According to r2SCAN, an O atom (neighbours Zn at 1.90 Å (which has 4 O), Zn at 2.17 Å (5 O), In at 2.20 Å (4 O), In at 2.34 Å (6 O); 2.48 Å from the defect) at interstitial H (charge -1; as H on metal; nearest metals Zn at 1.8 Å, In at 1.9 Å, Zn at 2.9 Å, Ga at 3.0 Å and Zn at 3.2 Å) in a-InGaZnO (In:Ga:Zn = 1:1:2) (remark: such values missed their lab check; a learned potential made the glass; usually not the lowest form at this charge) has a ¹⁷O QCC (C_Q) of 2.91 MHz and an asymmetry parameter of the nuclear quadrupole interaction of 0.22. According to r2SCAN+rVV10, the reaction Mo(CO)6 → Mo(CO)5* + CO* at a full inhibitor layer of trimethylamine (bound by NMe3 → C3H8N* + ½ H2; 3.4 per nm²) on bare W(110) (1.48 nm² cell) (remark: not checked against measurements; other bonds change too; the inhibitors move aside, over an unknown barrier; the top may be a constrained point on the way into the layer) has a transition-state energy relative to the separated reactants of 0.14 eV and a change in transition-state energy on inhibition, inhibited minus uninhibited, most favourable site on each surface of 5.74 eV. At the HSE06//r2SCAN+rVV10 level, F-adsorbed Si(100) (θ = 8.5 F/nm², clean starting surface: p(2×2), buckled dimers) (1.18 nm² cell) (remark: a rebuilt layer, which a real surface needn't reach; r2SCAN+rVV10 missed its lab check on level shifts) shows a vacuum level shift relative to the unmodified surface, referenced to the electrostatic potential deep in the slab of 1.36 eV. At the r2SCAN+rVV10 level, the reaction MoO2Cl2 → MoOCl2* + O* at a full inhibitor layer of acetylacetone (enol) (bound by Hacac → C5H7O2* + ½ H2; 2.5 per nm²) on clean Ru(0001) (1.57 nm² cell) (remark: the inhibitors move aside, over an unknown barrier) shows a reacting Mo-O distance at the transition state of 2.75 Å, a reacting Mo-Ru distance at the transition state of 2.59 Å and a reacting O-Ru distance at the transition state of 1.95 Å. At the HSE06-D3(BJ)//r2SCAN+rVV10 level, the reaction O-H* + O-AlCl2* → (O)2AlCl* + HCl (later ligand exchange; following O-H* + AlCl3 → O-AlCl2* + HCl; the grafted Al is bonded to one O and one OH of the surface) on amorphous SiO$_2$ with a surface OH concentration of 4.1 per nm² (1.45 nm² cell) (remark: not checked against measurements; one patch of a glass that a learned potential made) shows a reaction energy including product desorption, at the best site found of 1.52 eV. At the PBE0-D3(BJ)//ωB97X-D3(BJ) level, Zr(NH$_2$)$_2$(g) dissociating to Zr(NH$_2$)(g) and NH$_2$(g) (remark: not checked against measurements; a ground state's spin is unsure) shows a 0 K bond dissociation energy of 4.32 eV. According to r2SCAN+rVV10, CHF$_3$ adsorbed on a free-standing hexagonal BN monolayer (coverage 0.74 per nm², intact) has an E$_{def}$,surf of 0.00 eV, a deformation energy of the adsorbate of 0.00 eV, an interaction energy (E$_{int}$) of the distorted fragments, adsorbate and surface of -0.21 eV, an adsorption energy contribution from nonlocal vdW correlation of -0.13 eV, a change in zero-point energy upon adsorption of 0.01 eV and a highest harmonic vibrational frequency of the adsorbate of 3096 1/cm. According to RPBE//rev-vdW-DF2, the reaction Ru(Me-amd)2(CO)2* → Ru(CH3NC(CH3)NCH2)(Me-amd)(CO)2* + H* on Al-terminated RuAl(100) (Me-amd: N,N'-dimethylacetamidinate) has a transition-state energy relative to the adsorbed reactant of 1.60 eV and a transition-state energy referenced to the vapour-phase reactant of 1.53 eV. At the RPBE//rev-vdW-DF2 level, CH$_3$CNHCH$_2$ adsorbed on Ni-terminated δ-Ni$_2$Si(100) (axes b < a < c) (remark: the same calculation in rev-vdW-DF2 missed its lab check) shows a ΔE$_f$ (vs. CH$_4$(g), NH$_3$(g), H$_2$(g)) of 3.93 eV. At the optB88-vdW//rev-vdW-DF2 level, CuCl adsorbed on the CH$_3$CH(CH$_2$)CH$_3$-precovered Al-terminated θ-CuAl$_2$(001) surface (3.4 CH$_3$CH(CH$_2$)CH$_3$/nm²) (1.46 nm² cell) (remark: the same calculation in rev-vdW-DF2 missed its lab check on clean surfaces; the surface itself rearranges) shows a ΔE$_{ads}$ (negative for stable adsorption) of -3.30 eV. At the r2SCAN level, Mn substituting for Al at the Σ5 (310)[001] symmetric tilt grain boundary in NiAl with the CsCl structure (substituting on the most compressed Al site, one solute atom per 0.78 nm²) (remark: not checked against measurements) shows a segregation energy from substitutional solution in the NiAl bulk (negative when the solute is bound) of 0.09 eV. According to ωB97M-V//ωB97X-D3(BJ), gaseous Sn(NH2)3 (name: triamidotin) has a N 2p contribution to the orbital occupied by the extra electron at the optimized anion geometry of 39 %, a Sn 5p contribution to the orbital occupied by the extra electron at the optimized anion geometry of 31 %, a Sn 5s contribution to the orbital occupied by the extra electron at the optimized anion geometry of 23 % and a root-mean-square (RMS) radius of the orbital occupied by the extra electron in the geometry-optimized anion of 2.2 Å. According to r2SCAN, a Zn atom (bonded to 5 O at 2.02 to 2.18 Å) in amorphous In-Zn oxide (In:Zn = 1:2) (defect-free, quenched sample 1) (remark: such values missed their lab check; a learned potential made the glass) has a C_Q(⁶⁷Zn) of 15.6 MHz and an asymmetry parameter of the nuclear quadrupole interaction of 0.24. At the ωB97M-V//PBE0-D3(BJ) level, the gas-phase reaction SiH3(OH) → SiH2(OH) + H shows a bond strength as the dissociation enthalpy at T = 298 K of 389.4 kJ/mol, a ΔG$_{rxn}$ at 298 K and 1 bar of 353 kJ/mol, a ΔG$_{rxn}$ at 500 K and 1 bar of 328 kJ/mol and a ΔG$_{rxn}$ at 700 K and 1 bar of 302 kJ/mol. At the optB88-vdW//r2SCAN+rVV10 level, the reaction Ru(EtCp)(NC4H4) → Ru(EtCp)* + NC4H4* (Ru(EtCp)(NC4H4) = (ethylcyclopentadienyl)(pyrrolyl)ruthenium) on clean Cu(111) (0.88 nm² cell) (remark: not checked against measurements) shows a reaction energy before product desorption, relative to the separated reactants of -0.88 eV. At the r2SCAN-D4//ωB97X-D3(BJ) level, the gas-phase dissociative electron attachment e⁻ + GeMe(OH)2 → GeMe(OH)⁻ + OH (remark: not checked against measurements) shows an E$_{th}$ (thermochemical, 0 K) of 2.42 eV.